Calculated properties

- orthorhombic SrIrO<sub>3</sub> [Cmcm]: r²SCAN mean atomic volume 12.3 Å³/atom
- MgFePdPt [Pmmm], 2 + 2 superlattice: PBEsol density ρ 11.00 g/cm3, average nearest-neighbor distance 2.661 Å, unit-cell edge length a 3.568 Å, unit-cell parameter b 5.729 Å, length of lattice vector c 11.27 Å, average distance d<sub>avg</sub> from Pt to the 12 nearest atoms 2.736 Å
- trigonal Zr<sub>3</sub>Ti<sub>3</sub>CN<sub>2</sub> [P31m], 1 + 1 superlattice: r²SCAN theoretical E<sub>gap</sub> 0.00 eV
- NbTaCo3Ir [R3m]: HSE06 (remark: doubtful) mean atomic volume 14.1 Å³/atom
- cubic ZrMnCoPb [F-43m]: r²SCAN (remark: not the ground state) unit-cell edge length a 6.515 Å, average distance d<sub>avg</sub> from Pb to the 8 nearest atoms 2.821 Å
- tetragonal AuAlSn [P4<sub>2</sub>/mmc], 1 + 1 superlattice: HSE06 theoretical E<sub>gap</sub> 0.00 eV
- Ca2Sn4Se3S3 [P2/c], 2 + 2 superlattice: PBEsol G<sub>H</sub> 30.94 GPa, E<sub>Hill</sub> 78.68 GPa, Poisson's ratio from the Hill-averaged bulk and shear moduli 0.271, longitudinal sound velocity v<sub>l</sub> (polycrystalline) 4.482 km/s, S-wave velocity of the polycrystalline material 2.511 km/s, Θ<sub>D</sub> (elastic) 284.4 K
- cubic YLa<sub>3</sub>O [Pm-3m]: PBEsol mean atomic volume 26.4 Å³/atom
- orthorhombic VMoNi<sub>4</sub> [Pmmm], 1 + 1 superlattice: PET-OMat-S (machine-learned potential) bulk modulus B<sub>0</sub> 210 GPa
- tetragonal ordered CaSnAs<sub>0.5</sub>P<sub>0.5</sub> [P4mm]: mBEEF D(E) averaged from about 0.4 eV below to about 0.4 eV above E<sub>F</sub> 0.218 states/eV per atom
- orthorhombic Ca<sub>2</sub>PN<sub>3</sub> [Cmc2<sub>1</sub>]: LMBJ theoretical E<sub>gap</sub> 3.79 eV
- U2CuNiP4 [P-4m2], 1 + 1 superlattice: HSE06 magnetic moment 0.48 μB per atom